First-principles data

According to r2SCAN, CuTi (#11) (on the lattice of TiPt) has a density of electronic states g(E) within roughly 0.2 eV on either side of the Fermi level of 0.730 states/eV per atom, a mean Fermi speed of 3.153 10⁵ m/s, a spin polarization near the Fermi level of 26.75 % and a largest local spin magnetic moment μ_spin of 0.741 μ_B.
According to LDA (VWN), Ni₄SnY (#65) has a density of electronic states g(E) within roughly 0.2 eV on either side of the Fermi level of 0.767 states/eV per atom.
According to mBEEF, ZrTe (P-6m2) (+1.6% biaxial strain in the (10-10) plane) has a density of electronic states g(E) within roughly 0.2 eV on either side of the Fermi level of 0.133 states/eV per atom, an E_strained − E_unstrained of 5.952 meV atom⁻¹ and an average in-plane stress (σxx + σyy)/2 (tensile > 0) of 2.679 GPa.
According to LAK, Ca2FeCo3Si2P2 (C2) (+2.4% biaxial strain in the (001) plane) has a density of electronic states g(E) within roughly 0.2 eV on either side of the Fermi level of 0.371 states/eV per atom.
At the vdW-DF3-opt2 level, Al₃Cu₂HfNiY₂ (#38) shows a density of electronic states g(E) within roughly 0.2 eV on either side of the Fermi level of 0.755 states/eV per atom.
At the r2SCAN level, Ag₂Au₃Cu (#12) shows a density of electronic states g(E) within roughly 0.2 eV on either side of the Fermi level of 0.256 states/eV per atom.
According to r2SCAN-L, Ba2RuRhGe2 (P-4m2) has a density of electronic states g(E) within roughly 0.2 eV on either side of the Fermi level of 0.576 states/eV per atom.
At the r2SCAN+SOC level, C₂Y₃ (#164) shows a density of electronic states g(E) within roughly 0.2 eV on either side of the Fermi level of 0.325 states/eV per atom.
At the LDA level, VMnGa (I4mm) (+0.75% uniaxial strain along [001]) shows a density of electronic states g(E) within roughly 0.2 eV on either side of the Fermi level of 1.025 states/eV per atom, a mean Fermi speed of 2.131 10⁵ m/s, an E_strained − E_unstrained of 0.351 meV atom⁻¹ and a uniaxial tensile stress (negative in compression) of 1.520 GPa.
At the optPBE-vdW level, NbRu₄Ti₂W (#123) shows a density of electronic states g(E) within roughly 0.2 eV on either side of the Fermi level of 1.418 states/eV per atom.
At the PBEsol level, EuGe2-type BaSi₂ (-0.75% biaxial strain in the (10-10) plane) shows a density of electronic states g(E) within roughly 0.2 eV on either side of the Fermi level of 0.382 states/eV per atom, a mean Fermi speed of 5.859 10⁵ m/s, an E_strained − E_unstrained of 0.875 meV atom⁻¹ and an average in-plane stress (σxx + σyy)/2 (tensile > 0) of -0.849 GPa.
At the r2SCAN level, L12 FePd₃ (at 7.5 GPa) shows a density of electronic states g(E) within roughly 0.2 eV on either side of the Fermi level of 0.558 states/eV per atom, a mean Fermi speed of 4.116 10⁵ m/s, a spin polarization near the Fermi level of -44.51 % and a largest local spin magnetic moment μ_spin of 3.543 μ_B. Experimentally, FePd3 (Cu3Au type, Pm-3m) at ambient pressure has an ordered moment of 3.1 μB (for Fe, atomically ordered, neutron diffraction).
According to PBEsol, CHf₃Pb (#63) has a density of electronic states g(E) within roughly 0.2 eV on either side of the Fermi level of 0.437 states/eV per atom, an isotropic shear modulus μ (Hill approximation) of 70.42 GPa, a Hill Young's modulus EH of 179.2 GPa, a VRH Poisson's ratio of 0.272, a polycrystalline longitudinal sound velocity of 4.060 km s⁻¹ and a speed of sound (shear waves, polycrystal) of 2.272 km s⁻¹.
At the r2SCAN level, Ge₂PtRhTi₂ (#187) shows a density of electronic states g(E) within roughly 0.2 eV on either side of the Fermi level of 0.613 states/eV per atom, an isotropic shear modulus μ (Hill approximation) of 60.32 GPa, a Hill Young's modulus EH of 163.2 GPa, a second-order elastic constant C11 of 324.1 GPa, a second-order elastic constant C12 of 168.9 GPa and a second-order elastic constant C13 of 114.7 GPa.
According to WC, Ti4IrAu (P4/mmm) has a density of electronic states g(E) within roughly 0.2 eV on either side of the Fermi level of 0.500 states/eV per atom.
At the r2SCAN+D3(BJ) level, YVOSe2 (C2/m) shows a density of electronic states g(E) within roughly 0.2 eV on either side of the Fermi level of 0.096 states/eV per atom, a spin polarization near the Fermi level of 79.41 % and a largest local spin magnetic moment μ_spin of 1.927 μ_B.